Calculated properties

ordered Si₁.₅Ge₀.₅C (I4̄m2, No. 119) was studied in DFT-PBEsol (remark: doubtful: it includes the strain energy of another functional's geometry), where its formation enthalpy equals 0.15 eV/atom.
Within PET-OMat-S (machine-learned potential), Al5 Ru1 (R3̄c, No. 167) is found to have an isotropic shear modulus μ (Hill approximation) of 44.51 GPa, a Hill-averaged Young's modulus of 117.7 GPa, an elastic stiffness c11 of 171.4 GPa, an elastic stiffness c12 of 66.77 GPa, an elastic stiffness c13 of 78.73 GPa and an elastic stiffness c33 of 208.8 GPa.
Fe1 La2 O6 Sn1 (Fm3̄m, No. 225) (pressure: 10 GPa) was studied in DFT (r2SCAN), where its density of states within about 0.2 eV of the Fermi energy equals 0.594 states/eV per atom, its electron spin polarization in an energy window around EF equals -91.27 % and its highest spin moment of any atom equals 3.506 Bohr magnetons.
Within PET-OMat-S (machine-learned potential), Ni4Si3Ge (Pm) (-0.75% biaxial strain in the (001) plane) is found to have a V/N of 12.4 Å3/atom.
Within revTPSS, Co2 I1 P1 (P6̄m2, No. 187) (pressure: 15 GPa) is found to have a density of states within about 0.2 eV of the Fermi energy of 0.655 states/eV per atom and a mean carrier speed at the Fermi energy of 3.429 10⁵ m/s.
Within DFT (LDA), Al1 Cu1 Ni1 Ti1 (P4mm, No. 99) ((001)-plane biaxial strain: +2.4%, cell clamped out of plane) is found to have a density of states within about 0.2 eV of the Fermi energy of 0.926 states/eV per atom, a mean carrier speed at the Fermi energy of 3.230 10⁵ m/s and a highest spin moment of any atom of 0.000 Bohr magnetons.
Within DFT-PBEsol, Fe3 N1 Ru1 (C2, No. 5) is found to have a calculated bandgap energy of 0.00 eV.
ordered NaMg₀.₅Zn₀.₅As (P4̄m2, No. 115) was studied in DFT (r2SCAN), where its formation enthalpy equals -0.68 eV/atom.
Li2TiF6 (P42/mnm) (-4.5% biaxial strain in the (001) plane) was studied in DFT-PBEsol (remark: without LO-TO splitting), where its ω_max(Γ) equals 708 1/cm.
Within hybrid DFT (HSE06), Hg1 Te1 (P3₂21, No. 154) is found to have a calculated smallest valence-to-conduction band gap at the same k-point of 1.211 eV. Experimentally, Hg1 Te1 (F-43m) has a band gap of 0.0 eV (300 K).
Br1 Ca2 N1 (R3̄m, No. 166) (+1.5% biaxial strain parallel to (0001)) was studied in SevenNet-0 (machine-learned potential), where its strain energy equals 3.641 meV/atom and its avg. in-plane stress (+ = tension) equals 1.770 GPa.
W2MoGeSi5 (Fmm2) (+1.6% biaxial strain in the (001) plane) was studied in DFT (LDA), where its strain energy equals 10.52 meV/atom and its avg. in-plane stress (+ = tension) equals 7.776 GPa.
Within CHGNet 0.3.0 (machine-learned potential), hexagonal-diamond Ge is found to have an isotropic shear modulus μ (Hill approximation) of 2.78 GPa, a Hill-averaged Young's modulus of 8.20 GPa, an elastic stiffness c11 of 52.02 GPa, an elastic stiffness c12 of 50.37 GPa, an elastic stiffness c13 of 47.24 GPa and an elastic stiffness c33 of 57.64 GPa. Experiment gives Ge (Fd-3m) a shear modulus of 54.8 GPa and a Young's modulus of 133 GPa (polycrystal, 298 K).
Cd4 Hg1 S6 Zn1 (Cm, No. 8) (pressure: 3 GPa) was studied in Stillinger-Weber (force field), where its V/N equals 23.0 Å3/atom.
Within SevenNet-0 (machine-learned potential), Hf1 O6 Pb2 Ru1 (C2/m, No. 12) is found to have a formation enthalpy of -1.77 eV/atom.
C5 Hf2 Nb1 Ta2 (R3̄m, No. 166) was studied in rSCAN (remark: doubtful: it includes the strain energy of another functional's geometry), where its formation enthalpy equals -0.92 eV/atom.